Computed values

α-cristobalite SiO2(101) with 4.9 single silanols per nm², O atom (in CH3AlClO3; bonded to 2 O) of the adsorbed product of the step O-AlMeCl* + O3 → O-AlCl(CH2-OOOH)* (earlier: AlMe2Cl monomer binds at O-H and loses Me as CH4), coverage 0.61 per nm² | r²SCAN ΔSCF on r²SCAN+rVV10 geometries (remark: not checked against measurements; the product may have lower forms) | initial-state part of the O 1s shift (relative to O bonded to 2 O in gaseous O3): -4.16 eV
hydroxyl-covered (0001) face of alpha-Al₂O₃ bearing 15.3 bridged OH groups per square nanometre, O atom (bonded to W; accepting an H bond from O) of intact adsorbed WOCl4, coverage 0.73 per nm² | r²SCAN ΔSCF on r²SCAN+rVV10 geometries (remark: its lab check passed, but had no case like this; a bond of the surface opens) | initial-state part of the O 1s shift (relative to the substrate's own line): 2.61 eV